a-InGaZnO4, Ga atom (bonded to 4 O; 3.71 Å from the defect) at an O vacancy holding two H (charge +2; as one H on metal and a hydroxyl; the missing O was bonded to 3 In and 1 Ga; nearest metals In at 2.1 Å, In at 2.2 Å, Ga at 2.3 Å, In at 2.4 Å and Ga at 3.4 Å)
functional: LAK on r²SCAN geometries
remark: such values missed their lab check; a learned potential made the glass
quadrupole coupling C_Q of ⁷¹Ga: -19.0 MHz